Compound & System & Theory & Remark & C11 [GPa] & C22 [GPa] & C33 [GPa] & C23 [GPa] & C13 [GPa] & C12 [GPa] \\
\hline
Ba- and Nb-codoped o-Hf$_{0.5}$Zr$_{0.5}$O$_{2}$ (Pca2₁), Ba at 6.25% and Nb at 12.5% of the cation sublattice & zero stress, single Hf$_{13}$Zr$_{13}$Nb$_{4}$Ba$_{2}$O$_{64}$ SQS, single domain, axis 1 ∥ long axis, axis 3 ∥ P (fluorite reference) & r2SCAN+rVV10 & not checked against measurements & 317 & 338 & 329 & 116 & 94 & 124 \\
polar orthorhombic (Pca21) Hf0.5Zr0.5O2 with Sr on 6.25% of the cation sites and compensating vacancies on 3.12% of the O sites & (001) film at +2% biaxial strain, one quasi-random Hf15Zr15Sr2O62 cell, single domain, axis 1 the long one and 3 along the polarization as counted from fluorite & r²SCAN & not checked against measurements & 197 & 315 & 321 & 92 & 59 & 52 \\